DFT results

In3AlO6 (P-6m2) by PBEsol => calculated bandgap energy 1.16 eV